Calculated properties

## CdI2-type hafnium diselenide, temperature: 300
HSE06+D3 results
lattice thermal conductivity in its best direction at 300 K by the Boltzmann equation in HSE06: 12.34 W/(m K)
mean lattice thermal conductivity with one isotope of each element at 300 K by the Boltzmann equation in HSE06: 9.42 W/(m K)
share of the heat-carrying phonons' scattering that is by four-phonon collisions at 300 K by the Boltzmann equation in HSE06: 5.3 %
free path beyond which half of the heat is carried at 300 K by the Boltzmann equation in HSE06: 64.9 nm
lattice thermal conductivity along a at 300 K by the Boltzmann equation in HSE06: 12.34 W/(m K)
lattice thermal conductivity along b at 300 K by the Boltzmann equation in HSE06: 12.34 W/(m K)

## Kurrol's salt (sodium metaphosphate) in No. 14, temperature: 300
HSE results
lattice thermal conductivity in its best direction at 300 K by the Boltzmann equation in HSE06: 1.46 W/(m K)
mean lattice thermal conductivity with one isotope of each element at 300 K by the Boltzmann equation in HSE06: 1.02 W/(m K)
share of the heat-carrying phonons' scattering that is by four-phonon collisions at 300 K by the Boltzmann equation in HSE06: 29.4 %
free path beyond which half of the heat is carried at 300 K by the Boltzmann equation in HSE06: 2.4 nm
lattice thermal conductivity along a at 300 K by the Boltzmann equation in HSE06: 0.80 W/(m K)
lattice thermal conductivity along b at 300 K by the Boltzmann equation in HSE06: 1.46 W/(m K)